Computed values

CsCl-type LuMg / WC / average DOS within approximately ±0.2 eV of the Fermi level 1.131 states/eV per atom / average band velocity magnitude at EF 3.480 10⁵ m/s / unscreened plasma energy averaged over polarisation directions 4.596 eV / direction-averaged resistivity scaling figure of merit (ρ0λ) 10.21 10⁻¹⁶ Ω m²
Al2GaInO6 (R3) / PBE (remark: doubtful) / hole effective mass (harmonic mean over directions) 2.071 m0